First-principles data

Q: What does MACE-MPA-0 (machine-learned potential) give for a neutral Zn vacancy in Ag4Zn2Al [Cmmm] (28-atom cell, from the pure elements)?
A: The E_form is 0.57 eV.

Task: estimate the DFT-LDA result for a neutral vanadium-on-cobalt antisite defect in VCoS3 [P2_1/m, No. 11] (30 atoms per supercell, pure elements as reference) (remark: doubtful: it includes the strain energy of another functional's geometry).
Answer: E_form -0.74 eV

Q: What does MACE-MPA-0 (machine-learned potential) give for neutral H_i in HgTl2SiTe4 [I-42m, No. 121] (32 atoms per supercell, pure elements as reference)?
A: The E_form is 0.40 eV.

Task: estimate the PET-OMat-S (machine-learned potential) result for a neutral Ba vacancy (site 2 of 2) in Ba2SrPbSe4 [P2/m] (32-atom cell, from the pure elements).
Answer: E_form 5.95 eV

Task: estimate the PET-OMat-S (machine-learned potential) result for neutral S_Hf in PtNbHfS6 [P3m1, No. 156] (36 atoms per supercell, pure elements as reference) (remark: doubtful: it includes the strain energy of another functional's geometry).
Answer: E_form 6.40 eV

Task: estimate the optPBE-vdW result for neutral Pt_i in Pt2Sc2Mg [P4/mbm, No. 127] (30 atoms per supercell, pure elements as reference) (remark: doubtful: it includes the strain energy of another functional's geometry).
Answer: E_form 0.01 eV

Q: What does SevenNet-l3i5 (machine-learned potential) give for neutral V_Zn (site 2 of 4) in Zn8AgMg3 [P3m1, No. 156] (36 atoms per supercell, pure elements as reference)?
A: The E_form is 0.41 eV.

Q: What does r²SCAN give for neutral V_Te (next to 5 Pb and 1 Sn) in SnPb3Te4 [Cmmm, No. 65] (32 atoms per supercell, pure elements as reference)?
A: The E_form is 2.35 eV.